K7AsS2 [Pnma], (210) surface by HSE06, as a correction to r²SCAN+rVV10 => ionisation energy by HSE06 2.00 eV, electron affinity by HSE06 0.48 eV
Y7Cu3Te12 (-113) [P1] by HSE06, as a correction to r²SCAN+rVV10 (remark: a learned potential puts a cut that couldn't be used 0.21 J/m² lower) => ionisation energy by HSE06 5.04 eV, electron affinity by HSE06 at the most stable face 4.04 eV
NiVTcO7 (0001) [P-3] by HSE06, as a correction to r²SCAN+U+rVV10 => ionisation energy by HSE06 9.56 eV, electron affinity by HSE06 at the most stable face 6.19 eV
Sr5LaAlHf3Ge2O18 (110) [Cm], against: GaN by HSE06, as a correction to r²SCAN (remark: from the mean of two unlike faces) => ionisation energy by HSE06 6.88 eV, electron affinity by HSE06 0.47 eV
Fe2RhBO6 (100) [P2_12_12_1] by HSE06, as a correction to r²SCAN+U => ionisation energy by HSE06 7.37 eV, electron affinity by HSE06 4.47 eV
ordered Cs4Ta0.5Nb0.5AsS3 (10-1) [P1] by HSE06, as a correction to r²SCAN+rVV10 (remark: about 0.4 eV more on a face of like energy) => ionisation energy by HSE06 3.21 eV, electron affinity by HSE06 at the most stable face 0.65 eV
TlTaF8 (010) [P-1] by HSE06, as a correction to r²SCAN+rVV10 (remark: the crystal distorts in a learned potential) => ionisation energy by HSE06 11.36 eV, electron affinity by HSE06 7.00 eV
NiNb3F18 [P-1], (001) surface by HSE06, as a correction to r²SCAN+rVV10 => ionisation energy by HSE06 11.84 eV, electron affinity by HSE06 at the most stable face 8.54 eV
Tl(SO4)F (110) [C2/c] by HSE06, as a correction to r²SCAN+rVV10 (remark: about 1.2 eV less on a face of like energy) => ionisation energy by HSE06 10.42 eV, electron affinity by HSE06 at the most stable face 6.81 eV
Cd(OH)F (010) [Pnma] by HSE06, as a correction to r²SCAN+rVV10 => ionisation energy by HSE06 7.68 eV, electron affinity by HSE06 at the most stable face 3.92 eV
RbTlPdI4 (010) [Pmmm], against: TiO2 by HSE06, as a correction to r²SCAN+rVV10 (remark: about 0.5 eV more on a face of like energy) => ionisation energy by HSE06 5.62 eV, electron affinity by HSE06 4.01 eV
TlCl3 (01-12) [R-3c] by HSE06, with the vacuum from r²SCAN+rVV10 => ionisation energy by HSE06 8.97 eV, electron affinity by HSE06 6.99 eV
NaSrCu2ScZrSe6 (10-1) [P2_1], against: TiO2 by HSE06, as a correction to r²SCAN (remark: about 1.8 eV less on a face of like energy) => ionisation energy by HSE06 4.79 eV, electron affinity by HSE06 3.56 eV
Ni3Mo4O15 [P-1], (001) surface by HSE06, as a correction to r²SCAN+U+rVV10 => ionisation energy by HSE06 9.33 eV, electron affinity by HSE06 5.96 eV
rhombohedral CsGeBr3 (11-20) [R3m], against: TiO2 by HSE06, as a correction to r²SCAN+rVV10 (remark: about 0.3 eV less on a face of like energy) => ionisation energy by HSE06 5.05 eV, electron affinity by HSE06 3.65 eV
Li2HgBr4 (311) [Fd-3m] by HSE06, as a correction to r²SCAN+rVV10 => ionisation energy by HSE06 7.81 eV, electron affinity by HSE06 at the most stable face 4.94 eV